Task: estimate the HSE06 hybrid DFT result for trigonal In2Mg2S5 (P-3m1, trigonal).
Answer: theoretical minimum vertical gap between the valence and conduction bands 2.09 eV

Task: estimate the r²SCAN+rVV10 result for rhombohedral InMgCl3 (R3m, rhombohedral).
Answer: total magnetic moment per atom 0.00 Bohr magnetons per atom

Q: What does r²SCAN+rVV10 give for orthorhombic SnMgSeBr2 (Cmcm, orthorhombic)?
A: The ρ_calc is 4.63 g/cm^3, the signed distance to the hull of all other phases (positive above) is 41 meV per atom and the atomisation energy per atom is 3.37 eV atom⁻¹.

Task: estimate the r²SCAN+D4 result for β-ZrNBr.
Answer: electron DOS mass 2.81 m_e, closest approach in energy of the next band to the lowest conduction band in the vicinity of the CBM 1.13 eV, electron effective mass in the lightest direction 0.54 m_e, energy of the next band above the CBM at the same k-point, relative to the CBM 1.18 eV, hole DOS mass 1.32 m_e and smallest energy separation to the next band among states near the valence band maximum 0.74 eV

Task: estimate the r2SCAN meta-GGA result for orthorhombic Ga5Ca3 (Cmcm, orthorhombic).
Answer: E_f -0.59 eV atom⁻¹

Q: What does r²SCAN+rVV10 give for rhombohedral Al2MgTe4 (R-3m, rhombohedral)?
A: The electron effective mass in the lightest direction is 0.28 m_e, the effective electron mass mn* in the direction of largest mass is 0.58 m_e, the electron DOS mass is 1.39 m_e, the energy of the next band above the CBM at the same k-point, relative to the CBM is 0.34 eV, the closest approach in energy of the next band to the lowest conduction band in the vicinity of the CBM is 0.17 eV and the magnitude of the exchange splitting of the conduction band edge is 0.00 eV.

Task: estimate the HSE06 hybrid DFT result for triclinic Te7O12F4 (P1, triclinic).
Answer: theoretical minimum vertical gap between the valence and conduction bands 4.57 eV and theoretical band gap including spin-orbit coupling 4.26 eV

Q: What does HSE06+D3 give for monoclinic HfHg2Cl6 (C2/m, monoclinic)?
A: The cell volume per atom is 29.3 Å^3/atom.